Computed values

Task: estimate the a fit to the RPA's screening (on r2SCAN's bands) result for Br2Ca2S (space group P-3m1, #164).
Answer: range-separation parameter 1.24 Å⁻¹

Q: What does a fit to the RPA's screening (on r2SCAN's bands) give for InBr (indium(I) bromide) (space group Cmcm, #63)?
A: The range-separation parameter is 1.13 Å⁻¹.

Task: estimate the a fit to the RPA's screening (on r2SCAN's bands) result for Cl2HTl (space group I4/mcm, #140).
Answer: range-separation parameter 1.20 Å⁻¹

Task: estimate the a fit to the RPA's screening (on r2SCAN's bands) result for KH (space group Fm-3m).
Answer: range-separation parameter 1.15 Å⁻¹

Task: estimate the a fit to the RPA's screening (on r2SCAN's bands) result for BeCaO4Si (space group I-4, #82).
Answer: range-separation parameter 1.45 Å⁻¹

Task: estimate the a fit to the RPA's screening (on r2SCAN's bands) result for Ga2GeSe2 (space group P3m1, #156).
Answer: range-separation parameter 1.18 Å⁻¹

Task: estimate the a fit to the RPA's screening (on r2SCAN's bands) result for the rubidium strontium antimonide RbSrSb (space group P4/nmm, #129).
Answer: range-separation parameter 1.05 Å⁻¹

Q: What does a fit to the RPA's screening (on r2SCAN's bands) give for the strontium lead sulfide Sr3PbS4 (space group I4/mmm, #139)?
A: The range-separation parameter is 1.21 Å⁻¹.

Q: What does a fit to the RPA's screening (on r2SCAN's bands) give for La4(BH4)2(BO3)3(OH) (space group C2)?
A: The range-separation parameter is 1.36 Å⁻¹.

Q: What does a fit to the RPA's screening (on r2SCAN's bands) give for stannite Cu2GeHgS4?
A: The range-separation parameter is 1.26 Å⁻¹.

Task: estimate the a fit to the RPA's screening (on r2SCAN's bands) result for RbCaSb (space group P4/nmm).
Answer: range-separation parameter 1.07 Å⁻¹

Q: What does a fit to the RPA's screening (on r2SCAN's bands) give for wurtzite GaAs (space group P63mc)?
A: The range-separation parameter is 1.21 Å⁻¹.